Computed values

formula; space group; functional; remark; result; measured
CoFeSi2O6; P21/c; r2SCAN+U; -; "maximum atomic magnetic moment μ_max 3.38 μB; volume magnetization μ0M 0.00 T; E(lowest non-FM order) − E(FM) -2 meV per magnetic atom"; -
Co₇Pt₃; C2/m, #12; DFT (r2SCAN); -; "maximum atomic magnetic moment μ_max 2.15 μB; volume magnetization μ0M 1.41 T; magnitude of the spin polarisation P at the Fermi energy 65 %; E(lowest non-FM order) − E(FM) 75 meV per magnetic atom"; -
K2MnAs2O6; P21; r2SCAN+U; -; "maximum atomic magnetic moment μ_max 4.08 μB; volume magnetization μ0M 0.00 T; E(lowest non-FM order) − E(FM) -2.8 meV per magnetic atom"; -
CaCoB₂; Pnma, #62; DFT (r2SCAN); -; "maximum atomic magnetic moment μ_max 0.93 μB; volume magnetization μ0M 0.25 T; magnitude of the spin polarisation P at the Fermi energy 95 %; E(lowest non-FM order) − E(FM) 13 meV per magnetic atom"; -
Y₂Co₂NiSi; Cmcm, #63; DFT (r2SCAN); -; "maximum atomic magnetic moment μ_max 1.38 μB; volume magnetization μ0M 0.00 T; magnitude of the spin polarisation P at the Fermi energy 0.00 %; E(lowest non-FM order) − E(FM) -19 meV per magnetic atom"; -
ScCo₂P₂; I4/mmm, #139; DFT (r2SCAN); -; "maximum atomic magnetic moment μ_max 0.75 μB; volume magnetization μ0M 0.00 T; magnitude of the spin polarisation P at the Fermi energy 0.00 %; E(lowest non-FM order) − E(FM) -8 meV per magnetic atom"; -
PaFe2Ga2C; P4/mmm; DFT (r2SCAN); -; "maximum atomic magnetic moment μ_max 2.12 μB; volume magnetization μ0M 0.61 T; magnitude of the spin polarisation P at the Fermi energy 0.00 %; E(lowest non-FM order) − E(FM) 8 meV per magnetic atom"; -
YCo; P6₃/mmc, #194; DFT (r2SCAN); -; "maximum atomic magnetic moment μ_max 1.60 μB; volume magnetization μ0M 0.00 T; magnitude of the spin polarisation P at the Fermi energy 0.00 %; E(lowest non-FM order) − E(FM) -34 meV per magnetic atom"; YCo (amorphous): saturation moment per atom 0.3 μB (film, 4.2 K)
Co₁₂PdCu₂; C2/m, #12; DFT (r2SCAN); the magnetic order is undecided; "maximum atomic magnetic moment μ_max 1.96 μB; volume magnetization μ0M 1.54 T; magnitude of the spin polarisation P at the Fermi energy 59 %; E(lowest non-FM order) − E(FM) 0.0 meV per magnetic atom"; -
Cs15Ca16NiI16Br32; Cm; r2SCAN0; the magnetic order is undecided; "maximum atomic magnetic moment μ_max 0.97 μB; volume magnetization μ0M 0.00 T"; -
Eu₂Pa₂O₇; Fd-3m, #227; DFT (r2SCAN); the magnetic order is undecided; "maximum atomic magnetic moment μ_max 6.49 μB; volume magnetization μ0M 0.87 T; magnitude of the spin polarisation P at the Fermi energy 80 %; E(lowest non-FM order) − E(FM) 3 meV per magnetic atom"; -
NbMnCo2; Fm-3m; DFT (r2SCAN); -; "maximum atomic magnetic moment μ_max 3.58 μB; volume magnetization μ0M 1.33 T; magnitude of the spin polarisation P at the Fermi energy 87 %; E(lowest non-FM order) − E(FM) 100 meV per magnetic atom"; -